compound; symmetry; system; method; remark; result
baddeleyite-type HfO₂; -; complex of yttrium replacing hafnium and tungsten replacing hafnium, charge 0, spin 1/2, about C1 symmetry, nucleus: Hf with 7 O at 2.04 to 2.33 Å, 3.42 Å from the atom with the most spin; PBEsol on HSE06 geometries; -; Voronoi spin population of the atom 0.013 electrons
wurtzite AlN; P63mc; Hf on Al's site next to Zn on Al's site, charge -1, spin 1/2, about Cs symmetry, nucleus: Zn with 4 N at 2.00 to 2.05 Å, part of the defect, 3.05 Å from the atom with the most spin; DD-PBE0 on HSE06 geometries; -; Voronoi spin population of the atom 0.000 electrons
diamond cubic Si; Fd-3m; S on Si's site next to interstitial N, charge 0, spin 1/2, about Cs symmetry, nucleus: Si with 1 N at 1.77 Å and 3 Si at 2.24 to 2.34 Å, 4.38 Å from the atom with the most spin; PBEsol on HSE06 geometries; the cell is far too small for this state; Voronoi spin population of the atom 0.013 electrons
4H-SiC; -; complex of phosphorus replacing silicon and carbon on the silicon site, 4H polytype, charge 0, spin 1/2, on the quasi-cubic site of Si and the quasi-cubic site of Si, about C1 symmetry, nucleus: Si with 4 C at 1.88 to 1.89 Å, 2.67 Å from the atom with the most spin; PBEsol on HSE06 geometries; this charge is never the stable one; Voronoi spin population of the atom 0.041 electrons
zincblende Si₀.₅Ge₀.₅; -; vanadium interstitial, an ordered alloy, charge +2, spin 3/2, about Td symmetry, nucleus: Si with 4 Ge at 2.40 Å, 6.07 Å from the atom with the most spin, mean of 12 alike; PBEsol on HSE06 geometries; -; Voronoi spin population of the atom 0.008 electrons
Ge; -; hydrogen interstitial, at the measured lattice, charge 0, spin 1/2, about D3d symmetry, nucleus: Ge with 4 Ge at 2.45 Å, 9.24 Å from the atom with the most spin, mean of 6 alike; r²SCAN on HSE06 geometries; "this charge is never the stable one; probably depends on the cell's size"; Voronoi spin population of the atom 0.002 electrons
m-ZrO₂; -; complex of magnesium replacing zirconium and chlorine replacing oxygen, charge -2, spin 1/2, on the O site with 3 Zr at a mean 2.09 Å, about C1 symmetry, nucleus: Zr with 7 O at 2.04 to 2.30 Å, 5.63 Å from the atom with the most spin; hybrid DFT (HSE06); -; "Voronoi spin population of the atom 0.006 electrons; integrated s spin density inside the atomic PAW sphere 0.001 electrons; atomic d spin population ρd (PAW sphere) 0.005 electrons"
hexagonal La2O3; P-3m1; F on O's site next to a vacancy of O, charge -1, spin 1, on the O site with 6 La at a mean 2.73 Å and the O site with 4 La at a mean 2.39 Å, about Cs symmetry, nucleus: F with 6 La at 2.67 to 2.95 Å and 3 O at 2.96 to 3.06 Å, part of the defect, 4.91 Å from the atom with the most spin; r²SCAN on HSE06 geometries; -; Voronoi spin population of the atom 0.034 electrons
ordered Hf₀.₅Zr₀.₅O₂; Pc, #7; complex of nitrogen replacing oxygen and gallium replacing hafnium, polar orthorhombic phase, Hf and Zr in alternate (001) planes, charge -1, spin 1/2, on the O site with 2 Hf and 1 Zr at a mean 2.11 Å, about C1 symmetry, nucleus: Hf with 6 O at 2.03 to 2.29 Å and 1 N at 2.22 Å, 2.22 Å from the atom with the most spin; r²SCAN on HSE06 geometries; this charge is never the stable one; Voronoi spin population of the atom -0.009 electrons
alpha-Al₂O₃; R3̄c, #167; complex of chlorine replacing oxygen and carbon replacing oxygen, charge 0, spin 1/2, about C1 symmetry, nucleus: Al with 5 O at 1.78 to 2.03 Å and 1 Cl at 2.28 Å, 4.86 Å from the atom with the most spin; r²SCAN on HSE06 geometries; -; Voronoi spin population of the atom 0.015 electrons
GaAs; -; iron interstitial, charge +2, spin 2, about C3v symmetry, nucleus: As with 4 Ga at 2.51 to 2.52 Å and 1 Fe at 2.61 Å, 2.61 Å from the atom with the most spin; DD-PBE0 on HSE06 geometries; -; Voronoi spin population of the atom 0.072 electrons
MgO; Fm-3m; Ti on Mg's site next to a vacancy of O, charge 0, spin 1, about C4v symmetry, nucleus: Ti with 5 O at 2.14 to 2.27 Å, part of the defect and with the most spin; hybrid DFT (HSE06); -; "Voronoi spin population of the atom 1.657 electrons; integrated s spin density inside the atomic PAW sphere 0.015 electrons; p-orbital spin population in the atom's PAW sphere 0.018 electrons; atomic d spin population ρd (PAW sphere) 1.483 electrons"
hafnon (HfSiO₄); -; antimony replacing hafnium, charge 0, spin 1/2, about D2d symmetry, nucleus: Hf with 8 O at 2.11 to 2.27 Å, 3.63 Å from the atom with the most spin, mean of 4 alike; r²SCAN on HSE06 geometries; this charge is never the stable one; Voronoi spin population of the atom -0.001 electrons
zinc-blende GaP; F-43m; Ga on P's site, charge 0, spin 1, about C3v symmetry, nucleus: Ga with 4 P at 2.35 to 2.36 Å, 6.05 Å from the atom with the most spin, mean of 3 alike; PBEsol on HSE06 geometries; the ground state is unsure; Voronoi spin population of the atom 0.011 electrons
ZrSiO4; I41/amd; Al on Si's site, charge 0, spin 1/2, about Cs symmetry, nucleus: Si with 4 O at 1.62 to 1.64 Å, 3.98 Å from the atom with the most spin; r²SCAN on HSE06 geometries; a lower, rearranged state exists; Voronoi spin population of the atom 0.000 electrons
α-quartz SiO₂; -; cadmium replacing silicon, charge +2, spin 2, about C2 symmetry, nucleus: Si with 4 O at 1.60 to 1.63 Å, 3.59 Å from the atom with the most spin, mean of 2 alike; hybrid DFT (HSE06); "a lower, rearranged state exists; the ground state is unsure"; "Voronoi spin population of the atom 0.000 electrons; p-orbital spin population in the atom's PAW sphere -0.001 electrons"